Compound & Space group & Theory & Result \\
\hline
La2ScZrO & P4/mmm & r2SCAN & ωp 2.98 eV; r.m.s. Fermi speed 4.77 ×10⁵ m/s; product of resistivity and mean free path 27.7 ×10⁻¹⁶ Ω m²; ωp,min 2.93 eV; highest plasma frequency ωp in any direction 3.09 eV; resistivity scaling figure of merit ρλ for the best axis 26.5 ×10⁻¹⁶ Ω m² \\
NiMn(SeO4)2 & P-3m1, no. 164 & r2SCAN+U shifted to the HSE06 gap & photon energy at which the direct absorption coefficient reaches 1 μm⁻¹ 4.78 eV; calculated offset of the absorption onset above the band gap 0.66 eV; photon energy at which the direct absorption coefficient reaches 10 μm⁻¹ 5.05 eV; optical absorption coefficient for vertical transitions at a wavelength of 589 nm 0.00 per μm; limiting efficiency of a 0.5-micrometre-thick solar cell based on the direct absorption spectrum 0.0 % \\
SrYNi10 & Pmmm, no. 47 & r2SCAN & magnetic moment at the Sr site -0.04 μB; magnetic moment at the Y site -0.08 μB \\
KAuS & Cmcm, no. 63 & r2SCAN+rVV10 & conduction-band effective mass along c 0.24 m0; electron effective mass me* along the a direction 0.80 m0; electron effective mass along [010] 0.90 m0 \\